Fe3Co (100) surface (P4/mmm, No. 123) by RPBE → DFT-RPBE adsorption energy E_ads of O -0.65 eV
YPd2Si2 (I4/mmm), (102) surface by PBEsol → γ_surf 1.62 J/m2